[r2SCAN] Mo3Si [Pm-3n, #223], interstitial He, another low-energy site, He coordinated by 3 Mo and 1 Si, 1.66 Å from the closest ideal Si lattice site: lowest of the three local vibrational mode energies of He (host atoms fixed) = 50 meV, ħω_2 of He in the frozen host (ω1 ≤ ω2 ≤ ω3) = 65 meV, energy of the highest of the three local vibrational modes of He in a frozen host lattice = 88 meV